According to rev-vdW-DF2, subsurface interstitial O under the Si/Ti-terminated TiSi(210) surface (axes b < c < a, the most weakly bound atom of an adsorbed layer of 5.1 O atoms/nm² (5 per cell), with the others left on the surface, most stable site 2.15 to 4.3 Å deep) has a frozen-host frequency of the lowest-lying of the three vibrational modes of the oxygen atom of 324 1/cm, an O vibrational frequency (second highest of three modes, frozen lattice) of 357 1/cm and an O vib. freq. (fixed host, max. of 3 modes) of 542 1/cm.